V_Al⁰ (next to 4 Cu and 4 Ni) in NiCu₂Al₃ (space group P2/m) (24-atom supercell, referenced to the pure elements) was studied in DFT-r2SCAN, where its formation enthalpy equals 1.66 eV. Within DFT-PBE, Zn_Ga⁰ in MgZnGa₄O₈ (space group F4̄3m) (28-atom supercell, referenced to the pure elements) is found to have a formation enthalpy of 2.85 eV. V_Al⁰ in ordered Ga₀.₇₅Al₀.₂₅As (space group P1) (+1% equibiaxial strain in (001) ∥ cubic {311}, supercell size: 32 atoms, pure elemental reservoirs) was studied in PW91 (remark: doubtful: it includes the strain energy of another functional's geometry), where its formation enthalpy equals 3.40 eV. V_Sc⁰ in B1 ScAs (scandium-rich, 32 atoms/cell) was studied in PET-OMat-S (machine-learned potential), where its formation enthalpy equals 4.98 eV. Within revPBE, a neutral H interstitial in Sr2TiTaO6 (space group P4/mmm) (30-atom cell, from the pure elements) (remark: doubtful: it includes the strain energy of another functional's geometry) is found to have a formation enthalpy of 2.95 eV. A neutral Zr vacancy in a sheet of ZrS2 (36-atom cell, Zr-rich) was studied in DFT-r2SCAN (remark: doubtful: it includes the strain energy of another functional's geometry), where its formation enthalpy equals 7.70 eV. V_Ga⁰ (site 4 of 5) in Ga₅Al₂As₇ (space group Cm) (42-atom supercell, referenced to the pure elements) was studied in PET-OMat-S (machine-learned potential), where its formation enthalpy equals 3.07 eV. Within DFT-PBEsol, V_Hf⁰ (site 5 of 5) in ordered Hf₀.₉Zr₀.₁ (space group P6̄m2) (zirconium-rich, 40 atoms/cell) is found to have a formation enthalpy of 2.31 eV.